Simulation summary

When aqueous-phase scission of the silicon–oxygen bond in SiF₃-OSi(OH)₃ (a molecular model for SiO₂) by HF (1 further explicit water, etchant at 1 mol/L, associative path) is calculated with LC-ωPBE-D3(BJ)/SMD//B3LYP-D4 (remark: this method missed its lab check; a structure keeps a stray imaginary mode), the ΔG of the second intermediate vs. separated reactants (adduct, 25 °C) is 26.7 kJ mol⁻¹.
We ran r²SCAN-D4/SMD//B3LYP-D4 on the aqueous cleavage of the Si-O bond of SiH3-OH by HF (3 further explicit waters, etchant at 1 mol/L, associative path) (remark: this method missed its lab check) and found that its ΔG of the second intermediate vs. separated reactants (adduct, 25 °C) is 9.2 kJ mol⁻¹ and its relative Gibbs energy of the post-reaction complex (25 °C, separated reactants as zero) is 13.6 kJ mol⁻¹.
We ran DLPNO-CCSD(T)/CBS//B3LYP-D4 plus ωB97M-V/SMD solvation on F⁻-induced Si–O bond scission of Si(OH)F₂-OH in water (3 further explicit waters, etchant at 1 mol/L, associative path) (remark: this method missed its lab check) and found that its ΔG of the second intermediate vs. separated reactants (adduct, 25 °C) is 72.6 kJ mol⁻¹ and its relative Gibbs energy of the post-reaction complex (25 °C, separated reactants as zero) is 12.3 kJ mol⁻¹.